We ran r2SCAN+rVV10 on C<sub>6</sub>H<sub>16</sub>NBr [No. 4] and found that its magnetic moment is 0.00 μB per atom.

We ran r2SCAN+rVV10 on YScSbF [No. 139] (remark: the magnetic order is undecided) and found that its magnetic moment is 0.15 μB per atom.